Calculated properties

MACE-MPA-0 (machine-learned potential) run on hexagonal AuAg3In2 in P-6m2, #187, (0001) plane strained biaxially by +1.2% finished: energy relative to the unstrained structure = 2.303 meV atom⁻¹, average in-plane stress (σ_xx + σ_yy)/2 (tensile > 0) = 1.510 GPa
PBE+D3(BJ) run on monoclinic BiInTa2Se8 in P2, #3, at p = 1 GPa finished: V/N = 24 Å³/atom
PBEsol run on trigonal InPN2 in P3m1, #156 finished: ρ_calc = 5.022 g cm⁻³, average distance from each atom to its closest neighbor = 1.803 Å, a-axis length = 2.979 Å, cell length c = 7.478 Å, average distance from the P site to its first coordination shell = 1.547 Å
PBE run on trigonal Ba2CrMnO6 in P-3m1, #164, (0001) plane strained biaxially by +2% finished: DOS within ~0.2 eV of E_F = 0.470 states/eV per atom, near-E_F spin polarization = 79.16 %, largest on-site spin moment = 2.229 Bohr magnetons, energy relative to the unstrained structure = 6.158 meV atom⁻¹, average in-plane stress (σ_xx + σ_yy)/2 (tensile > 0) = 3.603 GPa